crystal, space group, system, method, remark, total magnetic moment per atom [μ_B/atom], lab value
CuAlF6, P-3, -2.4% isotropic strain within the (0001) plane, HSE06, doubtful, 0.1, -
LaCe2SnO, P4/mmm, -, HSE06, -, 0.6, -
Ti5Cu4Pt, P4/mmm, -, r²SCAN, -, 0.4, -
USn3, P4/mmm, +4.5% isotropic strain within the (110) plane, HSE06, -, 0.0, -
BaSrMnZn2As2O2, I4mm, +1% isotropic strain within the (001) plane, r²SCAN, -, 0.5, -
NpFe2Si2, I4/mmm, -, MVS, doubtful, 0.2, -
TiCo8, I4/mmm, "-2.4% strain along [001], no Poisson relaxation", GGA-PBEsol, -, 1.1, -
Co2Ru4Ni6Cu3, C2/m, "-2.25% strain along [010], no Poisson relaxation", HSE12, doubtful: the cell isn't fully relaxed, 0.9, -
EuPt5, P6/mmm, -, GGA-PBEsol, -, 1.1, -
CuMoO4-III, -, -, LDA+U, not the ground state, 0.2, -
RhCo3Ag3Pt, P-4m2, -, PBEsol+SOC, -, 0.8, -
MgSmPd4In2, R-3m, -, GGA-PBEsol, -, 0.7, -
URuGa5, P4/mmm, +2.4% [001] uniaxial strain, GGA-PBEsol, -, 0.0, -
Cr2AgN, Pmmn, -, HSE12, not the ground state, 1.4, -
K2MnGeF6, R-3, "+2% biaxial strain parallel to (0001), zero out-of-plane strain", r²SCAN, -, 0.5, -
GaCoF6, R-3, at 5 GPa, r²SCAN, -, 0.5, -
D03 Fe3Al, -, -1.2% [111] uniaxial strain, LDA, -, 0.8, unstrained Fe3Al (Fm-3m): saturation moment per atom = 1.3 μB
Gd2Ni8AlGe, Immm, -, r²SCAN, -, 1.2, -
CrPt4, I4/m, -, revTPSS, not the ground state, 0.5, -
MnTcF6, Fm-3m, ferromagnetic (111) sheets with alternating magnetization, WC, -, 0.0, -
Mg5CrNi2O8, P4/mmm, -, OFR2, -, 0.4, -
Mn2IrCo3Ga2, P-4m2, -, r²SCAN, -, 1.1, -
Co5Al, P-62m, -1% biaxial strain in the (0001) plane, LDA, -, 1.0, -
Sc5CoGa4, P4/mmm, -, HSE06, -, 0.1, -
HfZr2CrC4, C2/m, -, GGA-PBEsol, -, 0.2, -
Mo2Co5Rh, Amm2, +3% isotropic strain within the (010) plane, r2SCAN-L, -, 0.4, -
TlNiAlF6, P312, +2.4% biaxial strain in the (0001) plane, GGA-PBEsol, -, 0.2, -
MnCoPt6, P4mm, -, r²SCAN, -, 0.0, -
CoCl2, Fm-3m, -, r2SCAN+rVV10, not the ground state, 1.0, -
Rh5Co, P2/m, up-up-down spin configuration, MS-B86bl, -, 0.1, -
MgMnMo2O8, P2, -, mTASK, -, 0.4, -
FeO, I4/mmm, -, GGA-PBEsol, not the ground state, 0.0, -